CdIn2Te4 (I-42m), (102) surface
functional: the study of adsorption in HSE06+D4 (starting from r2SCAN+rVV10's structures)
O adsorption energy (HSE06+D4): 1.81 eV
S adsorption energy (HSE06+D4): -0.13 eV
E<sub>ads</sub>(O) − E<sub>ads</sub>(S) (HSE06+D4): 1.94 eV

As1 Ge2 Tc3 (No. 62)
functional: r2SCAN+rVV10
shear modulus of elasticity: 93 GPa
Young's modulus of elasticity: 244 GPa

Ra2P (P-3m1), (01-11) surface
functional: r2SCAN+D4
surface energy per unit area: 0.34 J/m2

Ca1 Lu2 O4 (No. 227)
functional: r2SCAN
density: 7.20 g/cm^3
decomposition energy ΔE<sub>d</sub> (compound minus competing phases): 36 meV atom⁻¹
E<sub>coh</sub>: 6.80 eV atom⁻¹
expt.: Ca1 Lu2 O4 (CaFe2O4 type, Pnma): density 8.09 g/cm³ (single crystal, X-ray diffraction)

Na<sub>10</sub>H(CH<sub>3</sub>)(CN<sub>2</sub>)<sub>4</sub> (No. 2)
functional: r2SCAN+rVV10
bulk modulus B<sub>0</sub>: 43 GPa

Ac3Se4 (I-43d), (211) surface
functional: r2SCAN
surface energy per unit area: 0.60 J/m2

Cu1 Rb1 Te2 Zn1 (No. 8), non-spin-polarized
functional: r2SCAN
calculated electronic band gap: 1.38 eV

Gd1 Rb1 Se3 Zn1 (No. 63)
functional: an estimate of Ce³⁺'s light (r2SCAN+U ΔSCF and a learned potential's force constants)
estimated Stokes shift of the Ce³⁺ emission: 0.18 eV
estimated FWHM of each of the two Ce³⁺ emission bands at room temperature: 164 meV

Al3 Cu1 Ti2(10-11) (No. 166)
functional: r2SCAN
surface energy per unit area: 1.74 J/m2

Na2Rh4SiAs3 (P-4m2), no spin
functional: r2SCAN
density: 6.90 g/cm^3
E<sub>coh</sub>: 4.27 eV atom⁻¹
Fermi-level density of states: 0.473 per eV per atom

N2 Si1 (No. 205)
functional: r2SCAN
density: 4.26 g/cm^3
decomposition energy ΔE<sub>d</sub> (compound minus competing phases): 375 meV atom⁻¹
E<sub>coh</sub>: 5.37 eV atom⁻¹

Ag2 Ba1 Se4 Si1 (No. 121)
functional: a fit to the RPA's screening (on r2SCAN's bands)
inverse screening length: 1.24 Å⁻¹

Mn1 N2 Ti1 (No. 129)
functional: r2SCAN
density: 5.69 g/cm^3
decomposition energy ΔE<sub>d</sub> (compound minus competing phases): 30 meV atom⁻¹
E<sub>coh</sub>: 5.61 eV atom⁻¹
Fermi-level density of states: 0.32 per eV per atom

Li2HgAl2S5 (C2), P on S's site
functional: r2SCAN, against HSE06's band edges
donor depth below E<sub>c</sub>: 2.31 eV
E<sub>A</sub> − E<sub>V</sub>: 1.18 eV
depth ΔE of the deepest defect level from the closer of E<sub>c</sub> and E<sub>v</sub>: 1.18 eV
peak position of the acceptor luminescence band: 1.72 eV
classical capture barrier: 1.65 eV

Bi2 C2 K2 O13 Rb2 Si2 (No. 5)
functional: r2SCAN
magnetic moment per atom: 0.00 μ_B/atom

HoAsO4 (I41/a)
functional: r2SCAN+rVV10
formation energy from the elements: -2.72 eV atom⁻¹